CaAu2In [#225]; GGA-PBEsol; enthalpy of formation -0.59 eV atom⁻¹
Ti3ReAu2 [#123]; GGA-PBEsol; enthalpy of formation -0.45 eV atom⁻¹
LaPdIn3 [#107]; rVV10 (remark: doubtful: it includes the strain energy of another functional's geometry); enthalpy of formation -0.50 eV atom⁻¹
Pb6S5 [#12]; PET-OMAD-S (machine-learned potential); enthalpy of formation -0.42 eV atom⁻¹
Zn4SeTe3 [#160]; r²SCAN; enthalpy of formation -0.61 eV atom⁻¹
NiCu3Ga2 [#164]; MS2 (remark: doubtful: it includes the strain energy of another functional's geometry); enthalpy of formation 0.03 eV atom⁻¹
In4AuCu [#97]; r²SCAN; enthalpy of formation -0.11 eV atom⁻¹
Ti2V3C4 [#12]; r2SCAN+D3(BJ); enthalpy of formation -0.81 eV atom⁻¹
MgRuSn [#47]; HSE; enthalpy of formation -0.23 eV atom⁻¹
BaRhSbO6 [#149]; optPBE-vdW; enthalpy of formation -1.71 eV atom⁻¹
hafnium monosilicide (HfSi) [#225]; GGA-PBEsol; enthalpy of formation -0.60 eV atom⁻¹; vs lab value: HfSi (Pnma): formation enthalpy = -142 kJ/mol, or -0.737 eV/atom (298 K)
Ca4MgTe4S [#71]; SevenNet-l3i5+D3(BJ) (machine-learned potential); enthalpy of formation -1.60 eV atom⁻¹
Rb2TeS2 [Cmc21]; LDA (remark: doubtful: it includes the strain energy of another functional's geometry); enthalpy of formation -0.89 eV atom⁻¹
SrCd2Ge2 [#139]; MS-B86bl (remark: doubtful: it includes the strain energy of another functional's geometry); enthalpy of formation -0.32 eV atom⁻¹
ZrVInC [#164]; LDA (remark: doubtful: it includes the strain energy of another functional's geometry); enthalpy of formation -0.55 eV atom⁻¹
HfTi3Si2C6 [#156]; SOGGA11; enthalpy of formation -0.27 eV atom⁻¹
NaLaTe2 [#166]; LDA (remark: doubtful: it includes the strain energy of another functional's geometry); enthalpy of formation -1.34 eV atom⁻¹
RbScSe2 [P-3m1]; r²SCAN; enthalpy of formation -1.83 eV atom⁻¹
CsPtO6I [#149]; LDA; enthalpy of formation -1.13 eV atom⁻¹
TaZn6Al [P4/mmm]; HSE; enthalpy of formation 0.04 eV atom⁻¹
Pt2AuCu [#123]; LDA; enthalpy of formation -0.01 eV atom⁻¹
Sc6RhP2 [P-62m]; r2SCAN+D3(BJ)-ATM; enthalpy of formation -1.01 eV atom⁻¹
Ta3Ru [#223]; r²SCAN; enthalpy of formation -0.29 eV atom⁻¹
HfMnAu4 [#12]; GGA-PBEsol; enthalpy of formation -0.34 eV atom⁻¹